Task: estimate the AM05 result for V4C2SnPb in P-6m2, no. 187 (remark: doubtful: the average over energy may be far from the value at the Fermi level itself, and can even change the other way).
Answer: electronic DOS in a window of about ±0.2 eV centered on the Fermi energy 0.678 states/eV per atom

Q: What does LDA give for Fe4Ge in I4/m, no. 87 (magnetic configuration: parallel)?
A: The net spin moment is 1.57 μB/atom.

Q: What does r²SCAN give for CuSbAs2 in I-42d, no. 122?
A: The electronic DOS in a window of about ±0.2 eV centered on the Fermi energy is 0.095 states/eV per atom.

Task: estimate the HSE06 result for Sr3TiSiO7 in I4mm.
Answer: cell volume per atom 12.0 A^3/atom

Q: What does MACE-MPA-0 (machine-learned potential) give for HfNbCS in P-6m2, no. 187?
A: The cell volume per atom is 14.4 A^3/atom.

Q: What does OFR2 give for V2Pd3Au3 in Fmmm?
A: The net spin moment is 0.65 μB/atom.

Task: estimate the MACE-MPA-0 (machine-learned potential) result for In2PbMo2O8 in R-3m, no. 166 (remark: without LO-TO splitting).
Answer: top zone-centre optical mode 852 cm⁻¹

Task: estimate the PET-OMat-S (machine-learned potential) result for B7NP6 in I-4m2, no. 119.
Answer: C11 387.8 GPa, C12 25.87 GPa, C13 73.59 GPa, C33 357.4 GPa and C44 -811.1 GPa

Task: estimate the LDA (VWN) result for Ru4Cu in I4/m, no. 87 (+5.4% [100]/[001] shear strain).
Answer: electronic DOS in a window of about ±0.2 eV centered on the Fermi energy 1.218 states/eV per atom

Task: estimate the LDA result for KNCO in R3m.
Answer: cell volume per atom 18.0 A^3/atom

Task: estimate the LDA result for Na2LiCoH6 in Fm-3m, no. 225.
Answer: cell volume per atom 8.1 A^3/atom

Task: estimate the r²SCAN+D3(BJ) result for ZrGe2S3Se3 in Cm, no. 8.
Answer: formation energy -0.66 eV per atom